the gas-phase dissociative ionization e⁻ + NiCp(OH) → Ni(OH) + Cp⁺ + 2 e⁻ by PBE0-D3(BJ)//ωB97X-D3(BJ) (remark: not checked against measurements) => thermochemical threshold E_th(0 K) 11.72 eV
gas-phase dissociative electron attachment e⁻ + GaMe(OMe)2 → GaMe(OMe) + OCH3⁻ by PBE0-D3(BJ)//ωB97X-D3(BJ) (remark: not checked against measurements) => thermochemical threshold E_th(0 K) 2.26 eV
gas-phase ion-pair formation e⁻ + BMe2(NCO) → BMe(NCO)⁺ + CH3⁻ + e⁻ by ωB97M-V//ωB97X-D3(BJ) (remark: not checked against measurements) => thermochemical threshold E_th(0 K) 10.48 eV
MoHF⁺ formation from gas-phase MoH2F (e⁻ + MoH2F → MoHF⁺ + H + 2e⁻) by PBE0-D3(BJ)//ωB97X-D3(BJ) (remark: not checked against measurements) => thermochemical threshold E_th(0 K) 11.05 eV
gas-phase dissociative ionization e⁻ + BMe(NEtMe) → B(NEtMe) + CH3⁺ + 2 e⁻ by ωB97M-V//ωB97X-D3(BJ) (remark: not checked against measurements) => thermochemical threshold E_th(0 K) 12.56 eV
Hf(NH2)⁺ formation from gas-phase HfF(NH2) (e⁻ + HfF(NH2) → Hf(NH2)⁺ + F + 2e⁻) by ωB97M-V//ωB97X-D3(BJ) (remark: not checked against measurements; the spin-orbit correction may lower a closed shell slightly too much; spin-contaminated) => thermochemical threshold E_th(0 K) 13.09 eV
gas-phase ion-pair dissociation e⁻ + IrFCl3 → IrCl3⁺ + F⁻ + e⁻ by ωB97M-V//ωB97X-D3(BJ) (remark: not checked against measurements; a ground state's spin is unsure) => thermochemical threshold E_th(0 K) 9.30 eV
gas-phase dissociative electron attachment e⁻ + EtCHO → CH3CHCHO + H⁻, parent molecule: propanal by CCSD(T)//ωB97X-D3(BJ) (remark: not checked against measurements) => thermochemical threshold E_th(0 K) 3.12 eV
gas-phase DI process e⁻ + Co(CO)2(NO)(N2) → 2e⁻ + Co(CO)2(N2)⁺ + NO by PBE0-D3(BJ)//ωB97X-D3(BJ) (remark: not checked against measurements) => thermochemical threshold E_th(0 K) 8.69 eV
gas-phase dissociative electron attachment e⁻ + Sn(vinyl)3 → Sn(vinyl)2 + C2H3⁻ by ωB97M-V//ωB97X-D3(BJ) (remark: not checked against measurements) => thermochemical threshold E_th(0 K) 1.15 eV
gas-phase ion-pair formation e⁻ + ZrCl(OEt) → Zr(OEt)⁺ + Cl⁻ + e⁻ by ωB97M-V//ωB97X-D3(BJ) (remark: not checked against measurements; a ground state's spin is unsure) => thermochemical threshold E_th(0 K) 7.44 eV
the gas-phase ion-pair formation e⁻ + MoCp2Me → MoCp2⁺ + CH3⁻ + e⁻ by ωB97M-V//ωB97X-D3(BJ) (remark: not checked against measurements) => thermochemical threshold E_th(0 K) 7.60 eV